First-principles data

When Al6InGeP6As2 in No. 1 (pair arrangement: intermediate) is calculated with GGA-PBE, the a is 7.998 angstrom, the cell parameter along the b axis is 8.003 angstrom, the cell parameter along the c axis is 11.88 angstrom and the shortest Ge–Ge distance is 5.545 angstrom.
We ran GGA-PBE on the neutral carbon vacancy (VC) in a sheet of GeC (32 atoms per supercell) and found that its thickness d from the bottommost to the topmost atom is 0.000 angstrom, its average outward relaxation of the first-neighbor shell around the defect is -0.086 angstrom and its largest atomic shift in the host crystal is 0.086 angstrom.
When Al substituting for Ge in α-cristobalite GeO2 in P41212 (1 in 8) is calculated with HSE06@PBE, the calculated largest spacing between adjacent energy levels near the Fermi level is 4.163 eV, the calculated highest occupied to lowest unoccupied eigenvalue gap is 0.658 eV, the net spin magnetic moment per cell is 0.998 Bohr magnetons and the maximum spin magnetic moment on a single atom is 0.121 Bohr magnetons. As measured, undoped GeO2 (amorphous) has an optical gap of 5.6 eV (absorption edge, fused glass).
When the (010) surface of Ni2GeSi in No. 31 (t_film = 5.3 Å) is calculated with GGA-PBE, the electron work function is 4.4 eV.
When WSnTe3Se in C2/m is calculated with optB88-vdW (remark: doubtful: the cell and its end members may not have kept one structure), the formation energy referenced to the Imma phases of WSnTe4 and WSnSe4 is 1.388 meV per atom.
We ran AM05 on Nb substituting for W (site 2 of 2) in WMoN2 in P3m1 (1 in 8) (remark: doubtful: it includes the strain energy of another functional's geometry) and found that its substitution energy is -1.7 eV.
When the (110) surface of NaBi in No. 123 (t_film = 9.6 Å) is calculated with r²SCAN, the electronic density of states near the Fermi level (within about 0.2 eV) is 0.352 states/eV per atom.
When the (11-20) surface of WC-type NbN (t_film = 8.8 Å) is calculated with rev-vdW-DF2, the electron work function is 4.3 eV. Measurements on NbN (phase not stated) find a work function of 3.92 eV.